Computed values

| formula | space group | system | functional | result |
|---|---|---|---|---|
| Pr2(HPO3)3·H2O | P21/c | native praseodymium interstitial (Pr_i) | r2SCAN with HSE06 band edges | unpaired electron count excluding 4f shells at charge +3 0.00; unpaired electron count excluding 4f shells at charge +2 1; unpaired electron count excluding 4f shells at charge +1 0.00; unpaired electron count excluding 4f shells at charge 0 1; unpaired electron count excluding 4f shells at charge -1 0.00; unpaired electron count excluding 4f shells at charge -2 1 |
| BaSrNiRh | R3m | - | r2SCAN+rVV10 | exfoliation energy per unit area 37.3 meV/Å²; E_exfoliation 144 meV per atom; N(EF) of the monolayer 0.51 per eV per atom; vacuum level shift ΔE_vac across the layer 0.18 eV; overall nucleus-to-nucleus thickness of the 2D sheet 3.92 Å |